amorphous SiO2/HfO2 with an oxide layer of 50% Ba and 50% Zr by r2SCAN (remark: a learned potential made the glass) -> added thickness 2.87 Å, energy per cation from its crystalline oxide -0.715 eV
amorphous SiO2/HfO2 with an oxide layer of 75% Nb and 25% Ra by r2SCAN (remark: a learned potential made the glass) -> added thickness 3.48 Å, energy per cation from its crystalline oxide -0.596 eV
amorphous SiO2/HfO2 with an oxide layer of 75% Ba and 25% Tl by r2SCAN (remark: a learned potential made the glass) -> added thickness 2.99 Å, energy per cation from its crystalline oxide -1.21 eV
amorphous SiO2/HfO2 with an oxide layer of 75% Mo and 25% Ra by r2SCAN (remark: a learned potential made the glass) -> added thickness 4.34 Å, energy per cation from its crystalline oxide -0.715 eV
amorphous SiO2/HfO2 with an oxide layer of 75% Ta and 25% Ge by r2SCAN (remark: a learned potential made the glass) -> added thickness 3.21 Å, energy per cation from its crystalline oxide 0.239 eV
amorphous SiO2/HfO2 with a mixed-oxide dipole layer (75% Rb, 25% Ba) by r2SCAN (remark: a learned potential made the glass) -> added thickness 2.92 Å, energy per cation from its crystalline oxide -1.70 eV